Simulation summary

Task: estimate the DFT (r2SCAN) result for Ag₂CdTiS₄ (space group #121).
Answer: hole mass (in the ab plane) 0.98 m_e

Task: estimate the r2SCAN+rVV10 result for YZnInTe₃ (space group #62).
Answer: hole mass (along b) 0.46 m_e, hole mass (along c) 0.46 m_e and hole mass (along a) 0.75 m_e

Q: What does r2SCAN+U give for LiFe₂P₃O₁₀ (space group #11)?
A: The hole mass (along a) is 23 m_e.

Task: estimate the r2SCAN+rVV10 result for PbRuF₇ (space group #2).
Answer: hole mass (at 9° from c) 4.1 m_e, hole mass (at 10° from the normal to the ac plane) 8.1 m_e and hole mass (normal to the bc plane) 37 m_e

Q: What does r2SCAN+rVV10 give for C₁₀H₄N₂S₂ (space group #2)?
A: The hole mass (at 2° from the normal to the bc plane) is 1.2 m_e, the hole mass (at 15° from [011]) is 2.0 m_e and the hole mass (at 10° from [01−1]) is 12 m_e.

Task: estimate the DFT (r2SCAN) result for Gd₂Zr₂O₅Se₂ (space group #139).
Answer: hole mass (in the ab plane) 0.48 m_e

Q: What does DFT (r2SCAN) give for Mg5PaN5 (space group C2/m)?
A: The hole mass (along b) is 0.30 m_e, the hole mass (at 9° from the normal to the bc plane) is 8.8 m_e and the hole mass (at 9° from c) is 27 m_e.

Q: What does r2SCAN+rVV10 give for PrH₂I (space group #166)?
A: The hole mass (in the ab plane) is 0.28 m_e and the hole mass (along c) is 10 m_e.

Task: estimate the r2SCAN+rVV10 result for C₃H₅ClN₂O (space group #14).
Answer: hole mass (at 5° from a) 2.2 m_e, hole mass (at 5° from the normal to the ab plane) 6.3 m_e and hole mass (along b) 42 m_e

Q: What does DFT (r2SCAN) give for Ruddlesden–Popper K₂SrTa₂O₇?
A: The hole mass (in the ab plane) is 2.7 m_e and the hole mass (along c) is 34 m_e.

Q: What does DFT (r2SCAN) give for KMnO₄ (space group #62)?
A: The hole mass (along b) is 2.7 m_e, the hole mass (along c) is 7.6 m_e and the hole mass (along a) is 29 m_e.

Q: What does DFT (r2SCAN) give for SrGe₂O₅ (space group #64)?
A: The hole mass (along a) is 0.85 m_e, the hole mass (along b) is 7.4 m_e and the hole mass (along c) is 20 m_e.

Task: estimate the r2SCAN+U result for FeClO₂ (space group #13).
Answer: hole mass (along b) 0.61 m_e, hole mass (at 3° from a) 1.9 m_e and hole mass (at 3° from the normal to the ab plane) 3.2 m_e

Q: What does r2SCAN+rVV10 give for Li₂CeCl₆ (space group #163)?
A: The hole mass (in the ab plane) is 15 m_e and the hole mass (along c) is 1.8 m_e.

Q: What does r2SCAN+rVV10 give for KF·4H₂O (space group #14)?
A: The hole mass (along b) is 41 m_e.

Task: estimate the r2SCAN+rVV10 result for Rb3InBr6 (space group P21/c).
Answer: hole mass (at 4° from the normal to the ab plane) 7.3 m_e, hole mass (along b) 12 m_e and hole mass (at 4° from a) 15 m_e